DFT results

PBEsol on HSE06 geometries predicts that the gallium–vacancy pair in diamond cubic Si (charge -1, spin 1, about C3v symmetry, nucleus: Ga with 3 Si at 2.39 Å, part of the defect, 3.73 Å from the atom with the most spin) has a ∫(ρ↑ − ρ↓) dV over the atom's Voronoi cell of 0.007 electrons.